First-principles data

With r²SCAN+rVV10, we obtain for BaSrZnTe₃ (Pnma) a 5p orbital population per Ba atom (occupied states) of 6.0, a centre of gravity of the occupied Ba 5p states with respect to the top of the valence band of -13.13 eV, a 3d orbital population per Zn atom (occupied states) of 10, a centre of gravity of the occupied Zn 3d states with respect to the top of the valence band of -6.79 eV, a 5s orbital population per Te atom (occupied states) of 1.9 and a centre of gravity of the occupied Te 5s states with respect to the top of the valence band of -10.25 eV.